Computed values

[WC] Ga2CO (space group R3m) (remark: doubtful: it includes the strain energy of another functional's geometry): formation energy = -0.5 eV per atom
[DFT-PBE] HfN (space group Fm-3m), on the lattice of InN: C44 = 97.26 GPa, Poisson's ratio (Hill) = 0.231, isotropic aggregate VP = 5.063 km/s, isotropic aggregate VS = 2.996 km/s, elastic-constant Debye temperature TD = 420.5 K; vs experiment: unstrained HfN (B1, Fm-3m): Debye temperature 421 K (calorimetric, computed per mole of metal atoms only, low-temperature specific heat); unstrained HfN (cubic, Fm-3m): Poisson's ratio 0.25; unstrained HfN (rock salt, Fm-3m): C44 150 GPa
[DFT-PBEsol] Ag2H2OTe (space group Pm) (remark: without LO-TO splitting): highest-frequency Γ mode without LO–TO splitting = 3553 cm^-1
[MACE-MPA-0 (machine-learned potential)] Y2TaAsO8 (space group Cm): B0 = 145 GPa
[DFT-PBE] MgCd2ZnS4 (space group Pmmm), at 3 GPa: maximum first-shell S–neighbour separation r_max = 2.680 angstrom, volume strain εV = -3.594 %
[PW91] InCa (space group Pm-3m), +1% axial strain in the [111] direction: calculated band gap = 0.0 eV
[DFT-r2SCAN] TaMo2ReS8 (space group P3m1): mean density of states in a window of roughly ±0.4 eV centred on EF = 0.303 states/eV per atom, spin polarization around the Fermi energy = 28.71 %, highest spin moment of any atom = 0.534 μB
[SevenNet-l3i5 (machine-learned potential)] Lu2YF9 (space group P-3m1): VRH shear modulus G = 44.61 GPa, Young's modulus E in the Hill approximation = 115.3 GPa, C11 = 163.6 GPa, C12 = 57.16 GPa, C13 = 25.81 GPa, C33 = 304.4 GPa
[DFT-r2SCAN] AuCu3-type In3Y (remark: without LO-TO splitting): highest-frequency Γ mode without LO–TO splitting = 164 cm^-1
[SevenNet-0 (machine-learned potential)] Al2SeS (space group Pmn21) (remark: without LO-TO splitting): highest-frequency Γ mode without LO–TO splitting = 411 cm^-1
[DFT-r2SCAN] Ti3SrBa2O9 (space group Cmmm), pressurized to 16 GPa: maximum first-shell Ti–neighbour separation r_max = 1.955 angstrom, volume strain εV = -7.164 %
[DFT-r2SCAN] WAl (space group P3m1): cell parameter a = 2.817 angstrom, cell length c = 13.70 angstrom, crystal density = 11.16 g/cm3, average distance from each atom to its closest neighbor = 2.763 angstrom